When Mn2P2As3BrCl2 [Cm] is calculated with PBE (remark: doubtful: it includes the strain energy of another functional's geometry), the energy of mixing ΔE_mix (reference states: Mn2P2As3Cl3 and Mn2P2As3Br3, both in space group P31m) is -0.160 meV per atom.